Calculated properties

Formula	Case	Functional	Remark	Result
ZrF(OH)⁺ formation from gaseous ZrF$_{2}$(OH)⁺ by neutral loss of F	-	ωB97M-V//ωB97X-D3(BJ)	not checked against measurements	reaction energy for dissociation at 0 K 6.24 eV
SiCl$_{2}$I on the Si/Ti-terminated C54 TiSi$_{2}$(131) surface (a < b < c setting)	-	RPBE//rev-vdW-DF2	the same calculation in rev-vdW-DF2 missed its lab check	ΔE$_{f}$ [HCl(g)/SiH$_{4}$(g)/HI(g)/H$_{2}$(g) reference] -3.30 eV
the gas-phase dissociative electron attachment e⁻ + HfCl3(OEt) → HfCl3⁻ + OEt	-	B2GP-PLYP-D3(BJ)//ωB97X-D3(BJ)	not checked against measurements; a structure keeps a stray imaginary mode	thermodynamic energy threshold E$_{thr}$ at 0 K 4.17 eV
gaseous BH(OH)	name: hydrido(hydroxo)boron	ωB97X-D3(BJ)	-	ZPE 0.652 eV